Formula  Symmetry  Case  Theory  Remark  Result
ordered In₀.₅Al₀.₅Bi  #166  (112̄0)-oriented surface, 8.5 Å film  DFT-PBE  -  work function φ 4.16 eV
ZrSnS2Se2  P3m1  Sb substituting for Sn, 1 in 4  DFT (LDA)  doubtful  net magnetic moment of the simulation cell (spin only) 0.408 μB; maximum spin magnetic moment on a single atom 0.056 μB